DFT results

Mo₄OsHfCa₁₈O₃₆ [#147] | r2SCAN | formation energy from the elements: -2.90 eV per atom
Th₃Te [#63] | r2SCAN | atomic volume: 31.2 Å³ per atom
HgGeF6 [R-3] | an optimally tuned hybrid with spin-orbit coupling | calculated E_g: 7.38 eV
Zn₄PS₂Br [#31], (230)-oriented surface | r2SCAN | specific surface energy: 0.41 J/m^2
Cu₄₇PdGe₆ [#1], (001)-oriented surface | the study of adsorption in HSE06+D4 (starting from r2SCAN's structures) | CO adsorption energy (HSE06+D4): -0.76 eV
Ta₄Ca₅O₁₅ [#165] | HSE06 | formation energy from the elements: -3.09 eV per atom
Nb₆Ta₃CuBa₆K₂O₃₀ [#10] | r2SCAN | ρ: 5.76 g/cm³ | energy relative to competing phases: 33 meV/atom | cohesive energy: 6.47 eV per atom
ZnLiN [#62] | r2SCAN | ρ: 4.89 g/cm³ | energy relative to competing phases: 41 meV/atom | cohesive energy: 2.96 eV per atom; vs measured: ZnLiN (antifluorite type, F-43m): density 4.61 g/cm³
Ca2Bi2O7 [C2/c] | r2SCAN | magnetization M: 0.00 μB per atom
Rh₂Ni₄FeMn [#99] | r2SCAN | formation energy from the elements: -0.09 eV per atom
TiGe₂₃N₃₂ [#12] | r2SCANh | atomic volume: 9.8 Å³ per atom
ordered Ta₀.₅Nb₀.₅ [#65], (311)-oriented surface | r2SCAN | specific surface energy: 2.68 J/m^2
BiScS3 [R3c] | r2SCAN | calculated E_g: 1.89 eV
K₄B₉C₁₄N₅ [#146] | r2SCAN | ρ: 1.94 g/cm³ | energy relative to competing phases: 34 meV/atom | cohesive energy: 6.46 eV per atom
Co3Ni2Cu [P4/mmm] | r2SCAN | atomic volume: 10.8 Å³ per atom
Mn4VS5 [I4/m], neutral V vacancy | r2SCAN+rVV10 | total magnetic moment difference (cell with one vacancy minus perfect cell): 2.2 Bohr magnetons